Calculated properties

Formula; Space group; System; Method; Result
Au4MgSn; #216; -; PBEsol; volume 19 Å³ per atom
MoSnW; #139; +0.5% (001) biaxial strain; r2SCAN; calculated band gap 0.0 eV
Cd2O4Zr; #74; using the Mg2ZrO4 cell parameters; HISS; calculated smallest direct gap 4.904 eV
AgPd2V; #123; -; PET-OMAD-S (machine-learned potential); bulk modulus 169 GPa